Relaxed structures from a DFT study of Ge on Al's site next to a vacancy of N in AlN (P63mc)

They can include metastable forms, forms that only their symmetry keeps from distorting, and reference structures, such as a clean host or a free molecule. Many lattices were held, and may come from another functional. Learned potentials proposed many of the starting structures, and made any amorphous part.

A supercell with the defect (79 Al, 1 Ge and 79 N atoms, charge +1, net moment 1 μB), relaxed in HSE06:
159
Lattice="-12.4285 0 0 6.2142 -5.3817 9.9579 -1.5536 13.4542 0" pbc="T T T"
Al -12.463 1.812 0.016
Al -9.323 1.793 0.008
Al -3.118 1.802 0.003
Al -10.878 4.483 0.002
Al -7.768 4.475 0.002
Al -4.665 4.481 0.003
Al -1.556 4.495 0.001
Al -9.309 7.15 0.004
Al -6.208 7.17 0.003
Al -3.104 7.178 0.002
Al -4.652 9.867 0.002
Al -1.546 9.867 0.007
Ge -12.365 12.531 0.006
Al -6.195 12.56 0.003
Al -3.126 12.579 0.015
N -10.911 -0.876 1.938
N -7.79 -0.912 1.867
N -4.668 -0.897 1.901
N -1.566 -0.892 1.907
N -9.332 1.79 1.9
N -6.226 1.784 1.895
N -3.114 1.795 1.902
N -0.013 1.803 1.907
N -10.877 4.486 1.901
N -7.771 4.482 1.903
N -4.665 4.482 1.906
N -1.555 4.491 1.9
N -9.319 7.177 1.902
N -6.212 7.174 1.906
N -3.106 7.179 1.905
N 0.006 7.188 1.894
N -10.871 9.891 1.865
N -7.764 9.864 1.896
N -4.66 9.868 1.904
N -1.552 9.877 1.899
Al -10.892 0.93 2.514
Al -7.779 0.893 2.484
Al -4.667 0.897 2.491
Al -1.564 0.903 2.501
Al -9.324 3.591 2.492
Al -6.22 3.582 2.486
Al -3.106 3.589 2.487
Al -0.004 3.598 2.494
Al -10.873 6.281 2.489
Al -7.765 6.277 2.492
Al -4.659 6.277 2.489
Al -1.548 6.284 2.485
Al -9.315 8.971 2.483
Al -6.211 8.967 2.491
Al -3.108 8.972 2.489
Al 0.001 8.979 2.482
Al -10.883 11.664 2.502
Al -7.771 11.654 2.485
Al -4.671 11.661 2.496
Al -1.589 11.659 2.513
N -9.329 -1.79 4.388
N -6.223 -1.792 4.383
N -3.112 -1.794 4.394
N -0.006 -1.793 4.401
N -7.773 0.891 4.383
N -4.664 0.896 4.39
N -1.555 0.896 4.396
N 1.55 0.901 4.401
N -9.321 3.587 4.391
N -6.217 3.583 4.389
N -3.102 3.585 4.388
N 0.003 3.589 4.392
N -7.763 6.28 4.398
N -4.655 6.276 4.402
N -1.545 6.281 4.386
N 1.558 6.28 4.388
N -9.327 8.975 4.382
N -6.215 8.967 4.398
N -3.106 8.973 4.391
N 0.004 8.976 4.381
Al -7.772 -0.897 4.985
Al -4.667 -0.897 4.979
Al -1.561 -0.896 4.988
Al 1.547 -0.893 4.989
Al -9.321 1.794 4.984
Al -6.218 1.788 4.976
Al -3.109 1.79 4.979
Al -0.005 1.797 4.988
Al -7.769 4.482 4.976
Al -4.658 4.47 4.957
Al -1.549 4.485 4.974
Al 1.556 4.486 4.98
Al -9.321 7.179 4.974
Al -6.21 7.174 4.974
Al -3.094 7.179 4.958
Al 0.008 7.179 4.973
Al -7.772 9.868 4.975
Al -4.661 9.868 4.979
Al -1.551 9.866 4.982
Al 1.552 9.869 4.983
N -6.214 -3.592 6.878
N -3.109 -3.592 6.883
N 0 -3.592 6.882
N 3.107 -3.586 6.88
N -7.77 -0.898 6.882
N -4.664 -0.901 6.879
N -1.555 -0.903 6.885
N 1.552 -0.899 6.885
N -6.214 1.792 6.88
N -3.104 1.785 6.878
N 0.002 1.792 6.885
N 3.11 1.794 6.883
N -7.763 4.488 6.882
N -4.652 4.464 6.872
N -1.545 4.481 6.876
N 1.56 4.486 6.881
N -9.311 7.18 6.879
N -6.186 7.161 6.907
N -3.087 7.177 6.874
N 0.01 7.178 6.874
Al -4.616 6.251 7.374
Al -6.217 -1.794 7.469
Al -3.11 -1.794 7.468
Al -0.001 -1.797 7.471
Al 3.105 -1.792 7.473
Al -7.767 0.897 7.471
Al -4.659 0.893 7.466
Al -1.55 0.891 7.471
Al 1.555 0.896 7.473
Al -6.215 3.583 7.456
Al -3.086 3.573 7.462
Al 0.01 3.584 7.469
Al 3.11 3.587 7.469
Al -7.767 6.278 7.456
Al -1.531 6.269 7.46
Al 1.562 6.279 7.465
Al -6.216 8.973 7.457
Al -3.107 8.972 7.458
Al 0.003 8.968 7.468
Al 3.104 8.973 7.47
N -4.691 -4.473 9.376
N -1.578 -4.524 9.361
N 1.549 -4.488 9.369
N 4.649 -4.478 9.371
N -6.219 -1.79 9.369
N -3.112 -1.805 9.37
N -0.005 -1.809 9.372
N 3.106 -1.789 9.373
N -4.657 0.897 9.368
N -1.544 0.883 9.372
N 1.559 0.894 9.374
N 4.669 0.911 9.371
N -6.188 3.625 9.36
N -3.073 3.556 9.361
N 0.016 3.581 9.369
N 3.121 3.595 9.371
N -7.777 6.3 9.376
N -1.516 6.267 9.36
N 1.566 6.279 9.368
Al -4.602 4.453 9.935
Al -3.061 7.142 9.937
Al -0.006 -3.602 9.956
Al -6.203 1.801 9.954
Al -1.532 4.473 9.956
